DFT results

Task: estimate the rSCAN result for MgHfB4 in Pmmm.
Answer: N(E) within ~0.4 eV of EF 0.200 states/eV per atom

Q: What does RPBE give for a neutral Cd-on-Mg antisite in MgAg2Cd in Fm-3m (32-atom cell)?
A: The N(E) within ~0.4 eV of EF is 0.274 states/eV per atom.